crystal  case  functional  remark  result
unsupported (100) thin film of β-phase (C2/m) Ga$_{2}$O$_{3}$ with a thickness of 3 cation layers  pristine surface, indexed using lattice parameters 12.2, 3.0 and 5.8 Å  r2SCAN+rVV10  not checked against measurements  surface stress f$_{xx}$ (x along the 3.04 Å cell edge, tensile > 0) 2.33 N/m; surface stress component perpendicular to the 3.04 Å axis (positive in tension) 2.72 N/m; shear surface stress along the 3.04 Å cell edge (absolute value) 0.00 N/m
gaseous toluene  C atom (bonded to 3 H and C), free molecule  r2SCAN on r2SCAN+rVV10 geometries  -  C Bader charge (ground state) 0.05 e; atoms-in-molecules (AIM) charge on C with the core vacancy present and its charge counted -1.12 e
otherwise clean germanium(001)-2×1, strained by −3.0% in-plane  reaction SiH2* → SiH* + H* (decomposition of an adsorbed fragment; the group's H moves to a surface Ge atom that is two bonds from its site) bridging the two atoms of one dimer (Ge and Ge), cell cross-section 2.41 nm² parallel to the surface  transition-state theory on rev-vdW-DF2//r2SCAN+rVV10  r2SCAN+rVV10 missed its lab check on barriers; the surface rearranged as it relaxed  log10(k/s⁻¹) at 300 °C 1.9; log10(k/s⁻¹) at 400 °C 3.5; log10(k/s⁻¹) at 500 °C 4.8
amorphous InGaZnO4  O atom (bonded to 2 In and 1 Ga; 3.04 Å from the defect) at an O vacancy (charge +2; the missing O was bonded to 2 In and 1 Zn; nearest metals In at 2.2 Å, Ga at 2.4 Å, Zn at 2.7 Å, Ga at 3.0 Å and In at 3.0 Å)  r²SCAN  not checked against measurements; a learned potential made the glass; without the cell's charged background, about 0.2 eV higher per unit of positive charge; with the core hole its sign may differ  ΔE$_{B}$(O 1s, initial state) with respect to the pristine-film O average 0.33 eV; O 1s binding energy shift in the initial-state approximation, relative to the same atom without the defect -0.24 eV
F_O defect in a-In-Ga-Zn-O with a cation ratio of In:Ga:Zn = 1:4:1  site: O, original bonds: O–Ga 1.83 Å, O–Ga 1.87 Å, O–Ga 1.97 Å  HISS  a learned potential made the glass; not checked against measurements; one site in one model; the ion has left its site, so it's more like an interstitial near a neutral vacancy  trap depth E$_{c}$ − E$_{t}$ (+/−) -0.14 eV
p(2×2) asymmetric-dimer reconstruction of clean Si(100)  O atom (in OH; bonded to H, and to Si of the surface) of reacted SiMe3(OH) (split into C3H9Si (on Si) and OH (on Si)), θ = 0.85 nm⁻²  HSE06 ΔSCF on r2SCAN+rVV10 geometries  its lab check passed, but had no case like this; other products may be lower  O 1s core-level binding energy (CLBE, from the surface's pre-adsorption vacuum level, aligned to one measured peak) 536.95 eV
SiO2  recoiling O atom, α-quartz structure, bonded to 2 Si, 180-atom cell at 0 K, kicked along [-0.37 -0.63 1 -0.83], 23° from pointing at a bonded neighbour, on a line that passes 0.6 Å from the Si atom 1.5 Å ahead, one trajectory after a recoil of 35.7 eV  r2SCAN molecular dynamics  -  distance between the recoiling atom and its original site 313.09 fs into the recoil 2.17 Å
clean Mo(110)  O atom (bonded to C, and to Mo of the surface) of intact adsorbed tricarbonyl(2,3-dimethylbutadiene)ruthenium, θ = 0.89 nm⁻²  r2SCAN on r2SCAN+rVV10 geometries  at best metastable, as a reacted form is lower  O Bader charge (ground state) -1.17 e; atoms-in-molecules (AIM) charge on O with the core vacancy present and its charge counted -0.78 e; Bader electrons gained by the adsorbate upon core-hole creation (overestimates the charge transfer) 0.85